At the r2SCAN+rVV10 level, the reaction MoO2Cl* → MoO2* + Cl* (further dissociation; following MoO2Cl2 → MoO2Cl* + Cl*; the grafted Mo is bonded to three Ir of the surface) on bare Ir(111) surface (1.02 nm² supercell) shows a Bader charge on the reacting Ir atom in the transition state of 0.16 e, a Bader charge on the reacting Mo atom in the transition state of 1.97 e and a Bader charge on the reacting Cl atom in the transition state of -0.43 e.